First-principles data

1. H-terminated Si(110) (one H per surface Si) after addition of 3.2 HF per nm², recoil ejection of SiF3 from the surface, single 5.712 eV recoil event, entire SiF3 fragment knocked perpendicularly away from the surface, initially held by 1 Si–Si bond with its Si atom 0.97 Å lower than the highest atom, lateral cell area 1.25 nm², 0 K: r2SCAN molecular dynamics largest displacement in the slab (as the SiF3 comes clear) 1.80 Å